Calculated properties

Calculations on Mn6Ti5Ge7O30 (space group P-1) with r2SCAN+U yield a total magnetic moment per atom of 0.00 μB per atom. With r²SCAN, we obtain for Pa$_{2}$AlGe$_{5}$ (space group P4/mmm) a total magnetic moment per atom of 0.00 μB per atom.